crystal & symmetry & system & functional & remark & result \\
\hline
AlN & P6$_{3}$mc & ordered alloy with Fe on 1 of 8 Al sites, wurtzite phase, neutral Al$_{7}$FeN$_{8}$ cell with P3m1 symmetry, sheared on the (10$\bar{1}$0) plane in the [$\bar{1}$2$\bar{1}$0] direction, all other stresses relaxed to zero & GGA-PBEsol & not checked against measurements; earlier instabilities weren't tested & ideal shear strength τ$_{max}$ (first peak of true stress vs. strain) 15.6 GPa; shear strain (engineering) at peak stress 21 %; change in ideal shear strength relative to the pure host -7.1 % \\
gaseous NbF5⁻ & - & doublet, anion of: niobium pentafluoride & ωB97X-D3(BJ) & - & zero-point energy correction 0.249 eV; min. harmonic vib. freq. 69 1/cm; maximum harmonic vibrational wavenumber 646 1/cm \\
a-InGaZnO$_{4}$ obtained at a quenching rate of 270 K ps⁻¹ & - & O atom (bonded to 1 In, 1 Ga and 1 Zn at 1.82 to 2.06 Å), non-defective cell, melt-quench realization 3 & LAK on r2SCAN geometries & such values missed their lab check; a learned potential made the glass & oxygen-17 quadrupolar coupling C_Q -4.63 MHz \\
oxygen interstitial (O_i) in a-In-Ga-Zn-O with In:Ga:Zn = 10:1:1 & - & peroxide-type site, coordination in charge state 0: O_a (Zn 2.00 Å, In 2.14 Å), O_b (In 2.17 Å, In 2.41 Å) & HSE06 (relaxed in HSE06) & a learned potential made the glass; not checked against measurements, and a related check on crystals missed; the RPA puts such levels lower in energy; one site in one model & (0/2-) CTL below the CBM 0.63 eV \\